{"compound": "MgCr2O2(PO4)2", "space_group": "No. 70", "method": "HSE06 hybrid DFT", "calculated band gap [eV]": 0.75}
{"compound": "La2Ti2O7", "space_group": "No. 4", "system": "on the r2SCAN structure", "measured": "optical gap = 4.0 eV", "method": "G0W0 from PBE", "calculated band gap [eV]": 4.60}
{"compound": "CuIn3As2Te2", "space_group": "No. 115", "method": "GW (G0W0 from HSE06)", "calculated band gap [eV]": 0.64}
{"compound": "Rb2KHg3F12", "space_group": "No. 2", "method": "HSE06 hybrid DFT", "calculated band gap [eV]": 1.47}
{"compound": "CaRh2RuO6", "space_group": "R3", "method": "HSE06 hybrid DFT", "calculated band gap [eV]": 1.44}
{"compound": "YNiSb", "space_group": "No. 216", "system": "on the r2SCAN structure", "method": "G0W0 from PBE", "calculated band gap [eV]": 0.39}
{"compound": "CoGaRhO4", "space_group": "No. 91", "method": "HSE06 hybrid DFT", "calculated band gap [eV]": 2.73}
{"compound": "coulsonite (FeV2O4)", "method": "HSE06+D3", "remark": "D3 may have made this false", "calculated band gap [eV]": 2.15}
{"compound": "BiMgF6", "space_group": "No. 148", "method": "HSE06 hybrid DFT", "calculated band gap [eV]": 1.33}
{"compound": "AgGeSbO5", "space_group": "C2/c", "method": "GW (G0W0 from r²SCAN)", "calculated band gap [eV]": 3.10}
{"compound": "ordered PtSe1.5S0.5", "space_group": "No. 164", "method": "GW (G0W0 from HSE06)", "calculated band gap [eV]": 0.37}
{"compound": "Ag2MgGeTe4", "space_group": "No. 121", "method": "GW (G0W0 from r²SCAN)", "calculated band gap [eV]": 0.96}
{"compound": "Pt3GaO8", "space_group": "R-3m", "method": "HSE06 hybrid DFT", "calculated band gap [eV]": 0.17}
{"compound": "PbVO2(SeO3)F", "space_group": "No. 61", "system": "on the r2SCAN structure", "measured": "PbVO2(SeO3)F (orthorhombic): band gap = 2.69 eV", "method": "G0W0 from HSE06", "calculated band gap [eV]": 5.02}
{"compound": "half-Heusler TiNiSn", "space_group": "No. 216", "method": "GW (G0W0 from r²SCAN)", "calculated band gap [eV]": 0.62}
{"compound": "LaFeAsO", "space_group": "No. 129", "method": "HSE06 hybrid DFT", "calculated band gap [eV]": 1.32}